First-principles data

Nb2PdTe6 (No. 12)
functional: r²SCAN+rVV10
ΔH_f: -0.47 eV per atom

LaPr3 (I4/mmm)
functional: r2SCAN
remark: 4f moments left out
magnetization M: 0.00 Bohr magnetons per atom

SrCdAl3 (I-4m2), (110) surface
functional: r2SCAN
vacuum work function: 3.75 eV

MgRu15C64O64 (No. 12)
functional: r²SCAN+rVV10
volume per atom: 15.2 Å³/atom

BaNiSi2 (Pmmn)
functional: r2SCAN
volume per atom: 20.7 Å³/atom

marcasite-type iron diphosphide
functional: r2SCAN
volume per atom: 12.6 Å³/atom

In3GaO6 (Ia-3), neutral Ga vacancy, Ga-rich
functional: r2SCAN
E_form: 9.47 eV

Sr3Pd2Bi3 (No. 63)
functional: r2SCAN
crystal density: 7.88 g/cm^3
decomposition energy (negative if stable): 8 meV/atom
atomisation energy per atom: 3.42 eV per atom
density of states at the Fermi level: 0.33 per eV per atom

KBiMgCl6 (P-31c)
functional: HSE06
calculated E_g: 4.95 eV

(021) Cu8In7AlSe8S8 surface (No. 5)
functional: r2SCAN
specific surface energy: 0.46 J/m^2

KNi2In9 (No. 191)
functional: r²SCAN+rVV10
elongation of the equilibrium crystal habit: 1
flatness of the Wulff construction: 1.049
surface area fraction of the dominant form on the equilibrium crystal shape: 44 %
weighted surface energy of the Wulff shape: 0.71 J/m^2
E_f of a 5 nm nanoparticle: -0.063 eV per atom
sphericity of the Wulff shape: 0.96

Ag2MgGeS4 (Pc)
functional: HSE06
calculated minimum direct band gap: 2.57 eV
calculated E_g (with SOC): 2.56 eV